Simulation summary

Formula, Symmetry, System, Functional, Remark, Result, measured
TlIn2Cl3, Cmcm, -, r2SCAN+rVV10, -, net magnetization 0.00 μ_B/atom, -
beta-O2Pt, -, -, r2SCAN+rVV10, -, density ρ 11.84 g/cc; energy above the convex hull of competing phases -169 meV atom⁻¹; atomisation energy per atom 4.61 eV atom⁻¹, O2Pt (P-3m1): density 10.2 g/cm³
AuAsSe, Pca21, -, r2SCAN+D4, -, net magnetization 0.00 μ_B/atom, -
AlNSc3, "Pm-3m, cubic", -, r2SCAN+rVV10, -, V/N 17.0 Å3/atom, -
H4N2Pd, "Immm, orthorhombic", -, optB86b-vdW, -, formation enthalpy -0.15 eV atom⁻¹, -
BiNi3Se6, "R-3, rhombohedral", -, r2SCAN, -, density ρ 6.23 g/cc; energy above the convex hull of competing phases 103 meV atom⁻¹; atomisation energy per atom 3.41 eV atom⁻¹; density of states at the Fermi level 0.48 per eV per atom, -
ordered InSe0.5S0.5, "P4/mmm, tetragonal", -, r2SCAN, -, density ρ 5.94 g/cc; energy above the convex hull of competing phases 161 meV atom⁻¹; atomisation energy per atom 3.10 eV atom⁻¹; density of states at the Fermi level 0.44 per eV per atom, -
RuSbS, P21/c, -, HSE06, -, calculated VBM–CBM gap 1.54 eV, -
HfZrO4, I-4m2, -, PBEsol, -, formation enthalpy -3.50 eV atom⁻¹, -
C3Li2N6Th, "R-3c, rhombohedral", -, r2SCAN, with a line 80% as strong at 262 cm⁻¹, Raman shift of the strongest line from 120 to 400 cm⁻¹ 130 cm⁻¹, -
LiPd2Tc3, "P-6m2, hexagonal", -, anisotropic Eliashberg theory in r2SCAN, -, "Tc (anisotropic Eliashberg, r2SCAN) 15.9 K", -
BeTiO3, R3c, -, HSE06, -, calculated VBM–CBM gap 4.18 eV, -
Mo3Te3Tl2, "P-6m2, hexagonal", -, r2SCAN+rVV10, -, density ρ 8.18 g/cc; energy above the convex hull of competing phases 112 meV atom⁻¹; atomisation energy per atom 3.98 eV atom⁻¹; density of states at the Fermi level 0.76 per eV per atom, -
BrClSn, "Pnma, orthorhombic", -, "an independent-particle absorption spectrum (r2SCAN+rVV10, shifted to HSE06's gap)", -, birefringence at 589 nm 0.112; index of refraction n for 589 nm light 2.47; calculated absorption onset relative to the band gap 0.36 eV, -
INZr, "P42/nmc, tetragonal", -, r2SCAN+rVV10, -, V/N 24.2 Å3/atom, -
MoSe2, "P-6m2, hexagonal", -, r2SCAN+D4, -, density ρ 6.11 g/cc; energy above the convex hull of competing phases 23 meV atom⁻¹, "MoSe2 (2H, P63/mmc): density 6.9 g/cm³"
BaS2, "I4/mcm, tetragonal", -, HSE06, -, calculated Eg^dir 2.70 eV, -
Zr4C3S, R-3m, -, PBEsol, -, formation enthalpy -1.16 eV atom⁻¹, -
Cs2P3, "Fmmm, orthorhombic", -, r2SCAN+rVV10, -, lowest zone-centre optical mode frequency -28 cm⁻¹; frequency of the highest optical mode at the Γ point (LO–TO splitting included) 524 cm⁻¹, -
TiOsB, P-62m, -, r2SCAN, -, density ρ 11.85 g/cc; energy above the convex hull of competing phases 32 meV atom⁻¹; atomisation energy per atom 7.13 eV atom⁻¹; density of states at the Fermi level 0.22 per eV per atom, -
AlOTi3, "Pm-3m, cubic", ISPIN = 1, r2SCAN, -, V/N 13.8 Å3/atom, -
As2GeHf3Mo3, "P-62m, hexagonal", -, r2SCAN, -, formation enthalpy -0.67 eV atom⁻¹, -
HgAlS2, Amm2, -, r2SCAN+rVV10, without LO-TO splitting, highest phonon wavenumber at q = 0 (without LO–TO splitting) 468 cm⁻¹, -
alpha-MnSe, -, -, r2SCAN+rVV10, -, maximum on-site magnetic moment 4.35 μ_B; magnetization 0.00 T; magnetic energy difference ΔE = E_other − EFM (lowest-energy other order) -100 meV per magnetic atom, -
KRbSe2Te, "Cm, monoclinic", -, HSE06, -, calculated Eg^dir 1.70 eV; density ρ 3.84 g/cc, -
Ge3Ir2Te3, R-3, -, HSE06, -, calculated Eg^dir 0.89 eV; calculated fundamental gap including spin–orbit effects 0.90 eV, -
AsBaMgSb, "P4/nmm, tetragonal", -, r2SCAN, -, formation enthalpy -1.04 eV atom⁻¹, -
Cl2NbO4Sb, "Pm, monoclinic", -, r2SCAN+rVV10, -, net magnetization 0.00 μ_B/atom, -
YHfSi, P4/nmm, -, r2SCAN, -, density ρ 7.29 g/cc; energy above the convex hull of competing phases 67 meV atom⁻¹; atomisation energy per atom 5.73 eV atom⁻¹; density of states at the Fermi level 0.69 per eV per atom, -
Mo3ZnGa2B3, Cmcm, -, r2SCAN, -, V/N 11.6 Å3/atom, -
Nb2O8ScTb, "P2, monoclinic", -, PBEsol, -, V/N 11.6 Å3/atom, -
WMoTe4, P-6m2, -, optB86b-vdW, -, net magnetization 0.00 μ_B/atom, -